Formula & Case & Functional & Remark & F binding energy relative to interstitial F 5.2 Å into a-HfO2, positive if bound, EF at the VBM of a-HfO2 [eV] & E_bind (> 0 if bound) relative to interstitial F 5.2 Å into amorphous HfO2, EF at mid-gap (a-HfO2) [eV] \\
\hline
F-decorated O vacancy near the interface of amorphous HfO2 on amorphous Al2O3 & at a depth of 1.9 Å in amorphous HfO2 from interface 1 & r2SCAN meta-GGA & one site in one model; the defect moves or rebonds away from this site; a lower structure may be missing; a nearby site is lower; a lower state of another sort isn't counted; not checked against measurements & 0.16 & 0.16 \\